Simulation summary

When LuYO3 (space group P3m1) (+0.5% uniaxial strain along [11-20]) is calculated with DFT (PBE), the calculated lowest direct bandgap is 4.357 eV.